DFT results

The F_O–H_i complex in zircon-type ZrSiO4 (lowest formation energy configuration for each q) was studied in DD-r2SCAN (remark: the pair may not be bound; not checked against measurements), where its (0/+2) defect level above the top of the valence band equals 4.64 eV, its ∂(ε(+2/0) − E_VBM)/∂P equals -6 meV/GPa and its shift per unit pressure of the (+2/0) trap depth measured from the conduction band edge, E_C − E_T equals 33 meV/GPa. Cu on Cd's site in zinc-blende CdS in F-43m was studied in DD-RSH-CAM (remark: less sure for a partly filled d or f shell; this method missed its lab check), where its (-1/0) defect level above the top of the valence band equals 2.27 eV and its (-1/0) defect level below the bottom of the conduction band equals 0.41 eV. In the lab, CdS (P63mc) shows a defect level above the valence band of 1100 meV (for Cu, acceptor).